Calculated properties

When the V-Mn-Co-Ni compound VMnCoNi (Pmmm, no. 47) is calculated with DFT (PBEsol) (remark: doubtful), the volume is 11 Å³/atom.

We ran PET-OMat-S (machine-learned potential) on ordered Hf0.8Zr0.2Ag (P4/mmm, no. 123) and found that its shear modulus (Hill average) is 22.87 GPa, its Young's modulus (Hill average) is 63.97 GPa, its elastic constant C11 is 110.5 GPa, its elastic constant C12 is 102.7 GPa, its elastic constant C13 is 93.47 GPa and its elastic constant C33 is 154.2 GPa.

When the Ni-Au-Pd-Ga compound NiAuPd3Ga (P-6m2, no. 187) is calculated with AM05 (remark: doubtful: it includes the strain energy of another functional's geometry), the formation energy is -0.2 eV/atom.

When the Au-In-Bi compound Au5In4Bi (P3m1, no. 156) is calculated with BEEF-vdW, the computed band gap is 0.0 eV.

When MgZn5S4Se2 (P3m1) (at 3 GPa) is calculated with evGW0@PBEsol, the computed smallest direct gap is 3.071 eV.

When the niobium carbide Nb2C (P-3m1, no. 164) is calculated with SevenNet-l3i5 (machine-learned potential), the bulk modulus is 205 GPa.

When the nickel zinc oxide NiZn2O4 (Imma, no. 74) ((010)-plane biaxial strain: -2.25%) is calculated with HSE06 hybrid DFT (remark: doubtful), the computed smallest direct gap is 0.954 eV.

When the sodium cadmium arsenide Na4CdAs2 (R-3m, no. 166) is calculated with HSE06 hybrid DFT, the computed smallest direct gap is 1.206 eV and the hole mass (harmonic mean over directions) is 0.639 m_e.